According to PBE, Mg_Ga in GaIn2Sb2As (Cm) (1 out of 6) has a lattice parameter along the a axis of 14.89 angstrom, a cell length b of 4.492 angstrom, a c-axis lattice parameter of 6.372 angstrom, a mean distance between the dopant and its 4 nearest neighbours of 2.749 angstrom and a lattice volume change on a per-atom basis of 0.670 %.